Simulation summary

- Al2GaIn2Sb5(100) slab (space group Imm2), 4.5 Å thin film: PBE surface energy 0.36 J/m2
- Au2Ag (space group P-3m1), (11-20) surface, 4.3 Å film: PET-MAD-S 1.6 (machine-learned potential) surface energy 1.13 J/m2
- rock-salt LaTe (space group Fm-3m), (001) surface, 9.7 Å film: LDA (remark: doubtful: it includes the strain energy of another functional's geometry) surface energy 0.55 J/m2
- Te (tellurium) (space group P3121), (0001) surface, 11.9 Å thin film: PBE (remark: doubtful: it includes the strain energy of another functional's geometry) surface energy 0.31 J/m2
- CoMoNiSi6(100) slab (space group I4mm), 7.3 Å thin film: MACE-MPA-0 (machine-learned potential) surface energy 1.42 J/m2
- Au2In3Sn (space group R3m), (11-20) surface, 7.0 Å film: PBE surface energy 0.58 J/m2
- N2TiZr3(010) slab (space group Amm2), 15.4 Å thin film: PBE surface energy 2.14 J/m2
- β-Ga2O3 (space group C2/m), (100) surface, 11.9 Å film: optB86b-vdW (remark: doubtful: it includes the strain energy of another functional's geometry) surface energy 0.76 J/m2
- wurtzite beryllium selenide(11-20) slab, 14.6 Å thin film: LDA (remark: doubtful: it includes the strain energy of another functional's geometry) surface energy 0.66 J/m2
- NbO4W(100) slab (space group Cmmm), 7.0 Å thin film: PBE surface energy 1.26 J/m2
- Al4W(110) slab (space group I4/m), 9.3 Å thin film: PET-OMat-S (machine-learned potential) surface energy 1.60 J/m2
- TiAl (titanium monoaluminide) (space group P-6m2), (11-20) surface, 8.6 Å thin film: PET-OMat-S (machine-learned potential) surface energy 1.47 J/m2
- rock-salt strontium sulphide(110) slab, 4.2 Å thin film: PBEsol surface energy 0.75 J/m2
- CoNiGeSi (space group Pmn21), (010) surface, 15.8 Å film: PBE (remark: doubtful: it includes the strain energy of another functional's geometry) surface energy 2.02 J/m2
- cubic scandium mononitride(110) slab, 9.6 Å thin film: PBE surface energy 2.59 J/m2
- Pb2Se3Sn(11-20) slab (space group P-3m1), 6.4 Å thin film: LDA (remark: doubtful: it includes the strain energy of another functional's geometry) surface energy 0.65 J/m2
- C2TiW(10-10) slab (space group R-3m), 5.3 Å thin film: r²SCAN (remark: doubtful: it includes the strain energy of another functional's geometry) surface energy 3.30 J/m2
- Co2ZrSi2 (space group I4/mmm), (100) surface, 3.7 Å film: PET-OMat-S (machine-learned potential) surface energy 2.27 J/m2
- Pb2ZrTiO6 (lead zirconate titanate 50/50) (space group Amm2), (010) surface, 16.0 Å thin film: SevenNet-l3i5 (machine-learned potential) surface energy 0.60 J/m2
- AsGaInSb(11-20) slab (space group R3m), 6.6 Å thin film: PBE surface energy 0.35 J/m2
- NbSe8Ta(110) slab (space group P422), 8.3 Å thin film: PET-OMat-S (machine-learned potential) surface energy 0.02 J/m2
- YNbO4 (yttrium orthoniobate) (space group P2/c), (001) surface, 10.5 Å thin film: SevenNet-l3i5 (machine-learned potential) surface energy 0.80 J/m2
- Cr2Si6W(001) slab (space group C222), 6.4 Å thin film: WC (remark: doubtful: it includes the strain energy of another functional's geometry) surface energy 2.10 J/m2
- Mo4Ta(0001) slab (space group R-3m), 13.7 Å thin film: PBEsol surface energy 3.25 J/m2
- NbAs (niobium monoarsenide) (space group I41md), (100) surface, 6.9 Å thin film: rev-vdW-DF2 (remark: doubtful: it includes the strain energy of another functional's geometry) surface energy 2.39 J/m2
- NiRuSi2(010) slab (space group Pmn21), 5.5 Å thin film: r²SCAN surface energy 2.90 J/m2
- CuPt-ordered InGaP2 (space group R3m), (11-20) surface, 4.0 Å film: PBE+D3(BJ) (remark: doubtful: it includes the strain energy of another functional's geometry) surface energy 0.76 J/m2
- InI (indium monoiodide) (space group Cmcm), (010) surface, 12.4 Å thin film: LDA surface energy 0.20 J/m2
- GeSiW(010) slab (space group Fmm2), 20.9 Å thin film: MACE-MPA-0 (machine-learned potential) surface energy 1.47 J/m2
- O4TaW(100) slab (space group P-421m), 9.9 Å thin film: PBE surface energy 1.08 J/m2
- CdSe (cadmium(II) selenide) (space group P63/mmc), (11-20) surface, 6.1 Å thin film: PBEsol surface energy 0.42 J/m2
- AsFe2S2Sb(010) slab (space group P-1), 10.8 Å thin film: WC (remark: doubtful: it includes the strain energy of another functional's geometry) surface energy 1.40 J/m2